DFT results

NbPt₂Si₃ (Pmc2₁, #26), substitutional Ta impurity at the Nb site, 1-in-4 replacement by optB88-vdW (remark: doubtful: it includes the strain energy of another functional's geometry) → ΔE_sub 0.27 eV
AlBNP (P3m1, #156), substitutional Pb impurity at the Al site, 1-in-9 replacement by LDA (remark: doubtful: it includes the strain energy of another functional's geometry) → ΔE_sub 4.20 eV
ordered W₀.₅Mo₀.₅Se₂ (P-6m2, #187), substitutional vanadium impurity at the W site, 1-in-4 replacement by PET-OMat-S (machine-learned potential) (remark: doubtful: it includes the strain energy of another functional's geometry) → ΔE_sub -0.59 eV
Y2GeSiO7 (Cm), N substituting for O (site 1 of 5), 1 in 21 by r2SCAN+rVV10 (remark: doubtful: it includes the strain energy of another functional's geometry) → ΔE_sub 5.08 eV
ordered Mg₀.₇₅Zn₀.₂₅O (Cmmm, #65), substitutional Ag impurity at the Zn site, 1-in-4 replacement by PBE+D3(BJ) (remark: doubtful: it includes the strain energy of another functional's geometry) → ΔE_sub 4.02 eV
GePdPt (P1, #1), substitutional Bi impurity at the Ge site (site 1 of 3), 1-in-9 replacement by PBEsol → ΔE_sub 1.43 eV
NbP₃Ta₂ (C2, #5), substitutional W impurity at the Ta site (site 1 of 2), 1-in-10 replacement by r2SCAN → ΔE_sub 0.98 eV
SSeW (P-6m2, #187), substitutional Sb impurity at the W site (next to 6 Se), 1-in-12 replacement by PBE+D3(BJ) → ΔE_sub 4.69 eV
La₃Sn (Pm-3m, #221), substitutional Cd impurity at the Sn site, 1-in-8 replacement by PW91 (remark: doubtful: it includes the strain energy of another functional's geometry) → ΔE_sub 1.27 eV
Mg₂N₄SiSn (I-4, #82), substitutional Ga impurity at the Mg site (site 1 of 2), 1-in-8 replacement by MACE-MPA-0 (machine-learned potential) → ΔE_sub 0.78 eV
In2Ga2As3Sb (R3m), Fe substituting for Ga (site 2 of 2), 1 in 8 by MACE-MPA-0 (machine-learned potential) → ΔE_sub 1.59 eV
ordered AlP₀.₅As₀.₅ (Cm, #8), substitutional Te impurity at the As site (site 2 of 2), 1-in-12 replacement by PBE+D3(BJ) (remark: doubtful: it includes the strain energy of another functional's geometry) → ΔE_sub 1.08 eV
B2 MgSc (Pm-3m), Cu substituting for Mg, 1 in 16 by r2SCAN → ΔE_sub -0.07 eV
Al₂Ru (I4/mmm, #139), substitutional Fe impurity at the Ru site, doped at 1 in 9, biaxially strained by -0.5% in the (001) plane by SevenNet-l3i5 (machine-learned potential) → ΔE_sub 1.24 eV
Al₃As₅GaIn (R3m, #160), substitutional Si impurity at the Al site (site 3 of 3), 1-in-12 replacement by r2SCAN+SOC (remark: doubtful: it includes the strain energy of another functional's geometry) → ΔE_sub 2.16 eV
WGe2 (I4/mmm), Al substituting for Ge, 1 in 18 by PET-OMAD-S (machine-learned potential) → ΔE_sub -0.39 eV
InGaZnO₄ (indium gallium zinc oxide) (R3m, #160), substitutional Al impurity at the Zn site, 1-in-4 replacement by LDA (remark: doubtful: it includes the strain energy of another functional's geometry) → ΔE_sub -2.75 eV
cubic Laves phase Al₂Lu (Fd-3m, #227), substitutional Ca impurity at the Lu site, 1-in-8 replacement by PBEsol → ΔE_sub 0.64 eV
SeSn₃Te₂ (P-3m1, #164), substitutional Sb impurity at the Se site, in-plane biaxial strain of -0.75%, (0001) orientation (pseudocubic {111}), 1-in-4 substitution by r2SCAN+rVV10 (remark: doubtful: it includes the strain energy of another functional's geometry) → ΔE_sub 0.92 eV
M'-type yttrium orthotantalate, substitutional Cl impurity at the O site (4-fold site), 1-in-16 replacement by PBE → ΔE_sub 5.16 eV
cubic barium metastannate, substitutional Cl impurity at the O site, 1-in-24 replacement by SevenNet-0 (machine-learned potential) (remark: doubtful) → ΔE_sub 2.59 eV
TiP-type zirconium monoarsenide (P6₃/mmc, #194), substitutional Sn impurity at the As site (site 2 of 2), 1-in-16 replacement by r2SCAN (remark: doubtful: it includes the strain energy of another functional's geometry) → ΔE_sub 1.85 eV
BInP₂ (R3m, #160), substitutional Te impurity at the P site (4-fold site), 1-in-14 replacement by LAK (remark: doubtful: it includes the strain energy of another functional's geometry) → ΔE_sub 2.50 eV
Mg₂O₇Zn₅ (R3m, #160), substitutional Ag impurity at the Zn site (site 5 of 5), 1-in-15 replacement by PET-OMat-S (machine-learned potential) → ΔE_sub 3.58 eV
Cu₂ZnSnS₄ (copper zinc tin sulphide) (I-4, #82), substitutional Cr impurity at the Sn site, 1-in-4 replacement by PBEsol → ΔE_sub 0.08 eV
Cd2SSe (P-4m2), Sb substituting for Se, 1 in 8 by PBEsol → ΔE_sub 2.39 eV
Ga2TeSe (R3m), Bi substituting for Te, under -1% of biaxial strain in the (0001) plane (on the ordered crystal's own axes), 1 in 7 by PBE+D3(BJ) → ΔE_sub 1.38 eV
4H-barium ruthenium trioxide, substitutional Sb impurity at the Ru site, 1-in-8 replacement by PBEsol → ΔE_sub -0.47 eV
CuAl (P-6m2), Li substituting for Cu, 1 in 18 by r2SCAN → ΔE_sub -0.03 eV
AlGaO₃ (R3c, #161), substitutional Pb impurity at the Ga site, 1-in-8 replacement by PET-OMat-S (machine-learned potential) → ΔE_sub 4.35 eV
ordered Ge₀.₆₂₅Si₀.₃₇₅ (P3m1, #156), substitutional As impurity at the Ge site (site 2 of 5), 1-in-20 replacement by rSCAN → ΔE_sub 0.54 eV
Bi₂O₆RuSc (R3, #146), substitutional Si impurity at the Bi site (site 1 of 2), 1-in-6 replacement by PBEsol → ΔE_sub -2.13 eV